Formula & Space group & Case & Theory & Density of states within about 0.2 eV of the Fermi level [states/eV per atom] \\
\hline
CuP$_4$ & P2$_1$/c & - & HSE06 hybrid DFT & 0.238 \\
Ni$_2$ZnAl$_2$ & P-3m1 & - & r2SCAN meta-GGA & 0.396 \\
Sc$_2$ZrGa$_2$ & P4/mbm & (100) slab, film thickness 11.4 Å & r2SCAN meta-GGA & 1.129 \\
SrCuGa$_2$Al & I-4m2 & - & MS-B86bl & 0.343 \\